Formula  Symmetry  System  Method  Result  experimental value
Ba2HfOsO6  Fm-3m, #225  -  r²SCAN  formation energy -2.8 eV per atom  -
La2SiO4Te  Pbcm, #57  -  r²SCAN  density 6.12 g/cm³; energy above competing phases -30 meV/atom; cohesive energy 6.51 eV/atom  -
CsTa8B2Te8  P4/m, #83  -  r²SCAN  flatness of the equilibrium shape 1; elongation of the equilibrium shape 12.69  -
Au2Ti4N3(0001) surface  P-3m1, #164  -  PBEsol  surface energy 1.1 J/m²  -
CuVO4  C2/c, #15  element: O  r2SCAN+U  energy of a vacancy of O in a face -0.62 eV  -
Hf11N12  Cmcm, #63  spin-unpolarized  r²SCAN  density 13.16 g/cm³; cohesive energy 7.42 eV/atom; states at Fermi level 0.217 per eV per atom  -
K2Pb2O3  I2_13, #199  -  HSE06  calculated least direct gap 2.50 eV; calculated band gap with spin-orbit coupling 1.82 eV; density 5.80 g/cm³; energy above competing phases -54 meV/atom  density 5.98 g/cm³ (cubic)
Y3Al  Cmcm, #63  -  r²SCAN  volume 29 Å³ per atom  -